DFT results

According to r2SCAN, AgCrSeTe in R3m (+1.5% biaxial strain in the (0001) plane) has a magnetization M of 0.75 Bohr magnetons per atom.